DFT results

Al2ZnSe2S2 in P-42m
functional: r2SCAN0
calculated band gap: 4.2 eV

Sr2PAt in R-3m
functional: r2SCAN meta-GGA
volume: 36 Å³/atom